Simulation summary

| crystal | case | functional | r(S-H) [Å] | r(S-C) [Å] | S(adsorbate)-Ge(surface) bond distance [Å] | z coordinate relative to the highest non-hydrogen atom of the slab without adsorbate [Å] |
|---|---|---|---|---|---|---|
| clean (100) surface of germanium with p(2×2) ordering of buckled dimers | S atom (bonded to H and C, and to Ge of the surface) of intact adsorbed MeSH, surface concentration Γ = 0.78 nm⁻² | r2SCAN+rVV10 | 1.36 | 1.81 | 2.45 | 1.7 |